Simulation summary

compound  system  method  remark  standard deviation over sites beside voids of the formation energy (charge 0, where H2 stays whole) [eV]
molecule of H2 occupying an interstice of an amorphous InGaZnO4 network quenched at 3 kelvin per picosecond  EF = EC, H2 gas reference  r2SCAN  a learned potential made the glass; not checked against measurements  0.05